Computed values

| Formula | Symmetry | System | Method | Remark | Result |
|---|---|---|---|---|---|
| orthorhombic YInO$_{3}$ | - | +3% biaxial (001) strain at constant perpendicular cell length | HSE06 | - | lowest zone-centre optic mode frequency (negative when imaginary) 75.97 1/cm |
| In$_{2}$SnBr$_{2}$I$_{2}$ | C2/m | - | r2SCAN | - | θ$_{D}$ from elastic constants 107.0 K |
| Sn$_{2}$Ge$_{2}$Se$_{2}$STe | Pm | - | rVV10 | - | E$_{f}$ -0.32 eV/atom |
| BiSc2AlN4 | Pmmm | - | r2SCAN | without LO-TO splitting | maximum zone-center phonon frequency (no LO-TO splitting) 615 1/cm |